Formula	Space group	System	Method	Average Poisson strain [%]
AlPbO$_{3}$	#162	under uniaxial strain of -1% in the [11$\bar{2}$0] direction	HSE06	0.250